At the LDA on r²SCAN+rVV10 geometries level, an antipolar o-Hf<sub>0.5</sub>Zr<sub>0.5</sub>O<sub>2</sub> (001) film (Pbca, freestanding, 6 cation layers thick) (indices in the a, b, c = 10.0, 5.2, 5.1 Å setting, Hf/Zr alternating plane by plane, adsorbate-free) (remark: not checked against measurements; it may have no barrier to the lower form; only metastable) shows a surface energy γ (mean of both faces) of 2.02 J/m², a ΔE vs. bulk monoclinic (P21/c) of 578.8 meV per cation and an absolute vacuum-level difference between the two surfaces of 0.00 eV.